Calculated properties

MgAc2O4 [I4/mmm], neutral Ac vacancy, 35-atom cell, from the pure elements by LDA (remark: doubtful: it includes the strain energy of another functional's geometry) → ΔEf 11.3 eV
NbCo2Ni [R-3m] by GGA-PBEsol (remark: without LO-TO splitting) → highest phonon wavenumber at q = 0 (without LO–TO splitting) 294 cm-1